Computed values

Compound, Symmetry, Method, Result
tetragonal BaMnCoP2, I-4m2, GGA-PBEsol, elastic constant C33 118.5 GPa; elastic constant C44 57.85 GPa; Poisson's ratio (Hill average) 0.241; longitudinal speed of sound in a polycrystal 5.452 km/s; transverse speed of sound in a polycrystal 3.186 km/s; elastic Debye temperature 406.3 K
trigonal ordered WSe1.25Te0.75, P3m1, rev-vdW-DF2, elastic constant C33 49.78 GPa; elastic constant C44 17.75 GPa; Poisson's ratio (Hill average) 0.195
rhombohedral Sc5Ti3N8, R-3m, GGA-PBEsol, elastic constant C33 489.7 GPa; elastic constant C44 191.1 GPa; Poisson's ratio (Hill average) 0.197
tetragonal Zr5Ru, P4/mmm, GGA-PBEsol, elastic constant C33 142.1 GPa; elastic constant C44 60.25 GPa; Poisson's ratio (Hill average) 0.313; longitudinal speed of sound in a polycrystal 4.919 km/s; transverse speed of sound in a polycrystal 2.568 km/s; elastic Debye temperature 313.1 K